Simulation summary

Crystal	Space group	Functional	Result
LiOs₂Be₇Si₂	R3m, no. 160	r²SCAN	mass density 7.59 g/cc; energy relative to competing phases 127 meV atom⁻¹; cohesion energy 4.70 eV/atom; DOS at EF 0.25 per eV per atom
BiOF	Pnma, no. 62	r²SCAN	magnetization M 0.00 Bohr magnetons per atom